First-principles data

Calculations on SrY3Co (Pm-3m, #221) with r²SCAN with spin–orbit coupling yield an orbital moment of Co for a-axis magnetisation of 0.036 μB.

With r2SCAN, we obtain for KSc2F7 (Cmmm, #65) a K/G of 2.16, a longitudinal elastic wave velocity (vl) of 6.54 km s⁻¹, a transverse speed of sound of 3.50 km s⁻¹, an average acoustic velocity of 3.91 km s⁻¹, a θ_Debye of 483 K and a κL,min of 1.3 W m-1 K-1.

Calculations on Co3Cr4(PO4)6 (P-1, #2) with r²SCAN+U shifted to the HSE06 gap yield a n∞ of 1.82, a clamped-ion dielectric permittivity ε(∞) of 3.30, a refractive index at 589 nm of 1.85, a long-wavelength refractive-index anisotropy of 0.042, a Δn at 589 nm of 0.046 and a Vd of 37.

Calculations on ordered Pt3Ga0.5Al0.5 (P4/mmm, #123) with r2SCAN yield a gallium electric field gradient (Vzz) of 0.50 ×10²¹ V/m², a Ga-site field-gradient asymmetry parameter of 0.00, a modulus of the gallium nuclear quadrupole coupling e²Qq/h of 2.07 MHz, a Ga NQR frequency ν_NQR (highest line) of 1.03 MHz, an aluminum electric field gradient (Vzz) of -0.14 ×10²¹ V/m² and an Al-site field-gradient asymmetry parameter of 0.00.

With r²SCAN+U, we obtain for FeGe(BO3)2 (P-1, #2) a ⟨V_Bader⟩(Fe) of 9.5 Å³, a ⟨V_Bader⟩(Ge) of 6.0 Å³, a ⟨V_Bader⟩(B) of 1.4 Å³ and a ⟨V_Bader⟩(O) of 11.9 Å³.

With r2SCAN, we obtain for AlGeF5 (Immm, #71) an electron density-of-states effective mass of 2.0 m_0, an effective density of states in the conduction band at 300 K of 7.2e+19 cm^-3, an energy difference between the first and second conduction bands of 2.36 eV, an effective mass (holes) of 3.3 m_0, a density-of-states mass md* for holes of 11 m_0 and an effective density of states in the valence band at 300 K of 8.7e+20 cm^-3.

With r2SCAN, we obtain for BaCaAgF7 (P21/c) an average volume per atom of 14.9 A^3/atom.

With r2SCAN, we obtain for Sr6Rh2Au (P-31m, #162) a computed SOC-corrected band gap of 0.00 eV.

With r²SCAN+rVV10, we obtain for RbZnSnCl5 (C2/c, #15) a modulus of the zinc nuclear quadrupole coupling e²Qq/h of 4.14 MHz, a Zn NQR frequency ν_NQR (highest line) of 1.14 MHz, a tin electric field gradient (Vzz) of -10.2 ×10²¹ V/m² and a Sn-site field-gradient asymmetry parameter of 0.16.

With r²SCAN+rVV10, we obtain for Rb3LuCl6 (R-3, #148) an ab-plane effective electron mass of 0.48 m_0 and an electron effective mass along c of 0.54 m_0.

Calculations on Mg6Pd2Au (P4_2/mnm, #136) with r2SCAN yield a lightness (L*) of 89, a color coordinate a* of 0.00, a colour coordinate b* of 6 and a chroma in the CIE L*a*b* colour space of 6.

Calculations on Pd8Ge2Bi (C2/m, #12) with r2SCAN yield a stiffness matrix element C44 of 56.4 GPa, a stiffness matrix element C55 of 27.5 GPa, a stiffness matrix element C66 of 62.9 GPa, a stiffness matrix element C15 of -10.8 GPa, a stiffness matrix element C25 of 3.8 GPa and a stiffness matrix element C35 of -4.0 GPa.

With r2SCAN, we obtain for Pd5PtAg4 (P4/mmm) a ΔEf of -0.05 eV/atom.

Calculations on Cu6TaVS8 (P-4m2) with HSE06 yield a computed energy gap of 2.16 eV.

With r2SCAN, we obtain for VGe (P213) a ⟨V_Bader⟩(V) of 11.0 Å³ and a ⟨V_Bader⟩(Ge) of 17.4 Å³.

Calculations on Be3Fe4Si3O12Se (P2, #3) with HSE06 yield a computed minimum direct band gap of 3.73 eV.

Calculations on Rb3Y2SbTe6 (C2/m) with HSE06 yield a computed energy gap of 2.45 eV.

Calculations on CsCeHgBr6 (P312) with HSE06 yield a computed minimum direct band gap of 3.15 eV.

With r2SCAN, we obtain for Ag2Au8Bi (C2/m) a ΔEf of 0.03 eV/atom.

Calculations on CaBiGaB2O7 (Cmm2) with r²SCAN with spin–orbit coupling yield a magnitude of the valence-band spin splitting of 0.00 meV, a spin-splitting energy ΔE (CB) of 29 meV and a k-linear conduction-band spin-splitting coefficient of 0.29 eV Å.

With r2SCAN, we obtain for La3CoAl3Sn2 (P-62m, #189) a magnetization M of 0.00 μ_B/atom.

Calculations on KLiMgS2 (C2/m, #12) with r2SCAN yield an average volume per atom of 23.7 A^3/atom.

Calculations on KLiWS4 (P2_1/m, #11) with r²SCAN+rVV10 yield a minimum W–S interatomic distance of 2.18 Å, a minimum Li–S interatomic distance of 2.50 Å and a minimum K–S interatomic distance of 3.18 Å.

With r2SCAN, we obtain for NbNi4Al5 (P4/mmm, #123) a lightness (L*) of 76, a color coordinate a* of 4, a colour coordinate b* of 3 and a chroma in the CIE L*a*b* colour space of 5.